First-principles data

When the (101̄1) monoclinic Zr₂Mg surface [C2/m] (5.5-Å-thick slab) is calculated with MGGAC, the density of states within about 0.2 eV of the Fermi level is 0.791 states/eV per atom.
We ran HISS on the (110) surface of V4Cr5 [I4/mmm] (18.3 Å film) and found that its density of states within about 0.2 eV of the Fermi level is 0.600 states/eV per atom.